Calculated properties

r2SCAN+rVV10 run on H-Ge(111) surface with each top Ge atom singly terminated, etch step (*Ge)3GeH + HBr(g) → (*Ge)2GeHBr + *GeH (HBr breaking the Ge-Ge back bond), 1.25 nm² cell finished: Ge-Br distance at the transition state (a bond that the reaction forms) = 3.15 Å, Ge-H distance at the transition state (a bond that the reaction forms) = 1.77 Å, scissile Br–H bond length in the transition structure = 2.22 Å, TS bond distance of the Ge–Ge bond cleaved in the reaction = 2.96 Å, lower limit for the imaginary reaction-coordinate frequency of the activated complex = 328 cm^-1